DFT results

crystal & case & method & shortest Ru–Si interatomic distance involving the solute [Å] & shortest Ru–Co interatomic distance involving the solute [Å] & net Bader charge of the Ru solute [e] & Voronoi polyhedral volume of the Ru solute atom [Å³] \\
\hline
Ru-on-Si substitutional defect at the Σ9 (221)/[1-10] symmetric tilt GB in CoSi2 (fluorite structure) & most stable site, one solute atom per 1.27 nm² & DFT-r2SCAN & 2.36 & 2.64 & -0.48 & 12.3 \\